bare θ-TaN(0001), ending in Ta, surface Ta atom (bonded to 3 N, and to C of the adsorbate; level with the adsorbate-free surface's top heavy atom) beside reacted HCOOH (split into CH2O (on Ta) and O (on Ta)), coverage 1.12 per nm² / PBEsol ΔSCF on r2SCAN+rVV10 geometries (remark: its lab check passed, but had no case like this; the surface is metastable, as it has a lower form; its calibration, in a metal, may not carry over; other products may be lower) / Ta 4f7/2 BE (vs. EF, one-point calibration to experiment): 22.41 eV
O vacancy with Mg in place of Hf beside it near the interface of monoclinic HfO2(001) on amorphous SiO2, 0.7 Å into the monoclinic HfO2 from interface 1 / HSE (remark: one site in one model) / total spin moment in charge state 0: 0.00 μ_B